{"formula": "ScTiAg₂", "sg": "Pmma", "xc": "DFT (PBEsol)", "density [g/cc]": 7.125, "⟨d_NN⟩ [Å]": 2.807, "cell length a [Å]": 6.807, "b-axis length [Å]": 3.147, "lattice parameter c [Å]": 6.713, "avg. NN distance at the Ag site (12 neighbors) [Å]": 2.951}
{"formula": "Li₂PbBr₄", "sg": "C2/m", "xc": "DFT (PBEsol)", "formation enthalpy [eV/atom]": -1.37}